DFT results

[DFT-LDA] Bi1 Br1 Cd1 S2 [C2/m], Sb at the S position (4-fold site), 1 in 12 (remark: doubtful: the moment doesn't fit the electron count, so bands are partly filled on this k-mesh): total spin magnetic moment of the cell = 0.588 μB, max. atomic spin moment ms = 0.112 μB
[DFT-LDA] Al4 N3 P1 [Pm], neutral Al vacancy (site 4 of 4), under +1.5% of biaxial strain in the (001) plane (on the ordered crystal's own axes), 32-atom cell: total spin magnetic moment of the cell = 0.990 μB, max. atomic spin moment ms = 0.126 μB
[r2SCAN meta-GGA] Sr3HfTi2O9 [Cmmm], Ga substituting for Ti, 1 in 4: total spin magnetic moment of the cell = 0.986 μB, max. atomic spin moment ms = 0.079 μB
[DFT (PBE)] Al1 Ga2 N3 [P3m1], neutral Ga self-interstitial, 36-atom cell: total spin magnetic moment of the cell = 0.998 μB, max. atomic spin moment ms = 0.228 μB
[DFT (PBE)] ordered Sn0.25Si0.75C [P3m1], N at the C position (site 3 of 4), 6.25% N (remark: doubtful): total spin magnetic moment of the cell = 0.000 μB, max. atomic spin moment ms = 0.000 μB
[PBE+D3] ordered GaTe0.25Se0.5S0.25 [P3m1], neutral Ga vacancy (site 2 of 4), 32-atom cell (remark: doubtful): total spin magnetic moment of the cell = 0.333 μB, max. atomic spin moment ms = 0.135 μB
[DFT (PBE)] Sc2 Se1 Te2, neutral Se vacancy in a sheet, 35-atom cell (remark: doubtful: the moment doesn't fit the electron count, so bands are partly filled on this k-mesh): total spin magnetic moment of the cell = 0.500 μB, max. atomic spin moment ms = 0.194 μB
[r2SCAN meta-GGA] FeNiHf2O6 [R3], Ga substituting for Hf (site 1 of 2), 25% Ga: total spin magnetic moment of the cell = 13 μB, max. atomic spin moment ms = 3.954 μB